Calculated properties

Formula	Case	Method	Result
reactant adduct in the vapor-phase protolysis step RhClF<sub>2</sub> + HF → RhF<sub>3</sub> + HCl	total spin 1	ωB97X-D3(BJ)	S − S(separated reactants) at 298 K and 1 bar -121.0 J/(mol K); sum of Hirshfeld charges on the atoms of the first reactant -0.12 e; spin density summed over the first reactant's atoms 2.00
reactant adduct in the vapor-phase protolysis step MoO(NH<sub>2</sub>)<sub>3</sub>Cl + NH<sub>3</sub> → MoO(NH<sub>2</sub>)<sub>4</sub> + HCl	spin-zero state	ωB97X-D3(BJ)	S − S(separated reactants) at 298 K and 1 bar -137.8 J/(mol K); sum of Hirshfeld charges on the atoms of the first reactant -0.18 e